SrPt2Al2 [I4/mmm], wavelength: 633, thickness: 10 by PBEsol => mean absorption of a small sphere in water from 700 to 1350 nm 4.3 μm² per μm³, mean ε2 of the transitions between bands from 800 to 2500 nm 31.8
hexagonal LuIr3B2 [P6/mmm] by r²SCAN => mean absorption of a small sphere in water from 700 to 1350 nm 4.8 μm² per μm³, mean absorption of a small sphere in water from 400 to 700 nm 14.8 μm² per μm³
cubic BaPtGe [P2_13] by r²SCAN => mean absorption of a small sphere in water from 700 to 1350 nm 6.2 μm² per μm³, mean absorption of a small sphere in water from 400 to 700 nm 16.8 μm² per μm³
tetragonal LuNi2Ge2 [I4/mmm] by r²SCAN => mean absorption of a small sphere in water from 700 to 1350 nm 7.5 μm² per μm³, mean absorption of a small sphere in water from 400 to 700 nm 20.3 μm² per μm³